With evGW@r2SCAN, we obtain for a neutral hydrogen vacancy (VH) (site 1 of 2) in alpha-B2CaH8 (space group No. 70) (44 atoms/cell) (remark: doubtful) a calculated max. energy gap near E_F of 5.149 eV.